Calculated properties

At the r2SCAN+rVV10 level, Mo3Te4 in R-3, #148 shows a shear modulus of elasticity of 16 GPa and a Young's modulus (Y) of 43 GPa.
According to r2SCAN+rVV10, ordered LiTa0.75Nb0.25O3 in R3, #146 has a shear modulus of elasticity of 89 GPa and a Young's modulus (Y) of 218 GPa.